When ZnAgIn₂Al₆ (Amm2) is calculated with HSEsol, the volume is 19 Å³ per atom. We ran MS0 on LuAuO (P4/nmm) (constrained to the LaAuO lattice) and found that its calculated band gap Eg is 0.0 eV. We ran HSE06 on Si2CN4 (Aea2) (-2.4% uniaxial strain along [100]) and found that its calculated band gap Eg is 5.8 eV. We ran r2SCAN+SOC on AlGeSb (P-3m1) (on the lattice of GaGeSb) and found that its calculated band gap Eg is 0.0 eV.